Computed values

## Sn3Ge in Pmc2_1, orthorhombic, temperature: 300, bands: hse06
derived from Boltzmann transport at a constant relaxation time (r2SCAN's bands fitted to HSE06's, with spin-orbit coupling), and from Boltzmann transport with scattering in proportion to the density of states (r2SCAN's bands fitted to HSE06's, with spin-orbit coupling) results
zero-doping Seebeck coefficient α at 300 K on which the constant-τ and τ⁻¹ ∝ DOS models agree: -30 μV/K

## La5Ge3N in P6_3/mcm, hexagonal, temperature: 300, bands: hse06
derived from Boltzmann transport at a constant relaxation time (r2SCAN's bands fitted to HSE06's, with spin-orbit coupling), and from Boltzmann transport with scattering in proportion to the density of states (r2SCAN's bands fitted to HSE06's, with spin-orbit coupling) results
zero-doping Seebeck coefficient α at 300 K on which the constant-τ and τ⁻¹ ∝ DOS models agree: 0.0 μV/K